{"formula": "MnTe", "sg": "No. 119", "case": "Te-site Sb, 1 in 16", "xc": "GGA-PBEsol", "ΔE_sub [eV]": 1.59}
{"formula": "GaLiI4", "sg": "No. 82", "case": "Ga-site Hg, 1 in 5", "xc": "GAM", "calculated widest DOS gap near the Fermi level E_F [eV]": 2.534, "calculated energy gap between occupied and unoccupied states [eV]": 0.104}
{"formula": "Rh3Ag4", "sg": "I4/mmm", "xc": "r2SCAN meta-GGA", "lattice parameter a [angstrom]": 2.762, "unit-cell edge length c [angstrom]": 28.85, "density ρ [g/cm3]": 11.17, "mean nearest-neighbour distance [angstrom]": 2.715, "mean interatomic distance between silver and its 12 nearest neighbouring atoms [angstrom]": 2.850}
{"formula": "Al3PdZr2", "sg": "No. 166", "xc": "HSE06 hybrid DFT", "density of states within about 0.4 eV of the Fermi energy [states/eV per atom]": 0.641}
{"formula": "TlInSe", "case": "(100) film, about 11 Å thick (on the ordered crystal's own axes), with Ag for the outermost Tl", "xc": "HSE06 hybrid DFT", "calculated minimum vertical band gap [eV]": 0.857}
{"formula": "GaW4Ta2B7", "sg": "No. 5", "xc": "r2SCAN meta-GGA", "density of states within about 0.4 eV of the Fermi energy [states/eV per atom]": 0.315}
{"formula": "AlCoRuHf", "sg": "No. 216", "xc": "GGA-PBEsol", "atomic volume [Å³/atom]": 14.1}
{"formula": "(110)-oriented SnRuVTi surface", "sg": "No. 216", "case": "11.1 Å film", "xc": "HSE06 hybrid DFT", "density of states within about 0.2 eV of the Fermi energy [states/eV per atom]": 0.123, "spin polarization around the Fermi energy [%]": 97.87, "maximum local spin moment [μ_B]": 2.712}
{"formula": "(001)-oriented RuMgO4 surface", "sg": "No. 14", "case": "10.0 Å film", "xc": "GGA-PBEsol", "work function Φ [eV]": 5.45}
{"formula": "W2SrBaO8", "sg": "No. 82", "xc": "GGA-PBEsol", "polycrystalline longitudinal sound velocity [km s⁻¹]": 4.022, "transverse elastic wave velocity in the polycrystal [km s⁻¹]": 2.097, "Debye temperature (elastic) [K]": 280.3}
{"formula": "(100)-oriented Mg3Si2 surface", "sg": "No. 96", "case": "7.8 Å film", "xc": "GGA-PBEsol", "work function Φ [eV]": 3.86}
{"formula": "(11-20)-oriented Al2MoNb3C2 surface", "sg": "No. 156", "case": "7.7 Å film", "xc": "N12", "remark": "doubtful: it includes the strain energy of another functional's geometry", "surface energy per unit area [J m-2]": 2.92}
{"formula": "SnCuBa", "sg": "No. 187", "case": "Cu-site Ni, 1 in 8", "xc": "r2SCAN meta-GGA", "ΔE_sub [eV]": 0.36}
{"formula": "Zr2BrCl5", "sg": "Amm2", "case": "S substituting for Cl (site 1 of 3), 1 in 20", "xc": "TASK", "calculated widest DOS gap near the Fermi level E_F [eV]": 0.637}
{"formula": "AlCu4Sr2Ge3", "sg": "No. 115", "xc": "HSE06 hybrid DFT", "density of states within about 0.4 eV of the Fermi energy [states/eV per atom]": 0.354}
{"formula": "VTi", "sg": "No. 129", "xc": "r2SCAN+D3(BJ)", "formation energy per atom [eV atom⁻¹]": 0.05}
{"formula": "InSc2N3", "sg": "No. 47", "case": "neutral Sc-on-In antisite defect, 48-atom cell, from the pure elements", "xc": "HSE06 hybrid DFT", "remark": "doubtful: it includes the strain energy of another functional's geometry", "ΔE_f [eV]": -4.92}
{"formula": "KNaTeBr6", "sg": "P312", "case": "(11-20) surface, 11.0 Å film", "xc": "HSE06 hybrid DFT", "calculated band gap [eV]": 1.85}
{"formula": "CuTeSeCl", "sg": "No. 14", "case": "isolated sheet, 1 layer", "xc": "MS1", "EA [eV]": 3.96}
{"formula": "(110)-oriented Zn2AgPd surface", "sg": "No. 225", "case": "4.3 Å film", "xc": "HISS", "remark": "doubtful", "density of states within about 0.2 eV of the Fermi energy [states/eV per atom]": 0.245}
{"formula": "(001)-oriented monoclinic GeO2 surface", "case": "9.6 Å film", "xc": "DFT-LDA", "calculated minimum vertical band gap [eV]": 2.195, "observed": "bulk GeO2 (rutile, P42/mnm): optical gap = 5.35 eV (direct-allowed transition)"}
{"formula": "AlCuNi2", "sg": "No. 139", "case": "Al-site Ga, 1 in 8", "xc": "GGA-PBEsol", "density of states within about 0.4 eV of the Fermi energy [states/eV per atom]": 0.407}
{"formula": "HgCdS2", "sg": "No. 26", "case": "S-site As (site 2 of 2), 1 in 16", "xc": "r2SCAN+SOC", "remark": "doubtful: it includes the strain energy of another functional's geometry", "ΔE_sub [eV]": 2.01}
{"formula": "Ti5Sb3", "sg": "P63/mcm", "case": "Sc substituting for Ti (8-fold site), 1 in 20", "xc": "r2SCAN meta-GGA", "lattice parameter a [angstrom]": 8.066, "unit-cell edge length c [angstrom]": 5.454, "mean dopant–neighbour distance over the 8 closest atoms [angstrom]": 2.861, "per-atom volume change ΔV/V_0 [%]": 1.177}